r2SCAN run on Hf₃ZrO₈ (space group P4̄m2), -2% equibiaxial strain in (100) finished: c-axis lattice parameter = 10.17 Å, calculated density = 9.706 g/cm³, mean nearest-neighbour (NN) spacing = 2.057 Å, minimum distance from O to its nearest neighbors = 2.042 Å, distance from oxygen to the furthest atom in its first coordination sphere = 2.089 Å, out-of-plane strain normal to (100) = 1.604 %
PET-OMat-S (machine-learned potential) run on RbNb₂O₆ (space group Fd3̄m) finished: compression modulus = 88 GPa
PBEsol run on B2 YRh (space group Pm-3m) finished: longitudinal wave velocity of the polycrystalline aggregate = 4.569 km s⁻¹, polycrystalline shear wave velocity = 2.132 km s⁻¹, Debye temperature Θ_D from the average sound velocity = 265.9 K
LDA run on ScNbCo2Bi2 (space group R3m) finished: calculated density = 10.29 g/cm³, mean nearest-neighbour (NN) spacing = 2.544 Å, length of lattice vector a = 4.258 Å, c-axis lattice parameter = 20.76 Å, first-shell ⟨d⟩ at the Bi site = 2.785 Å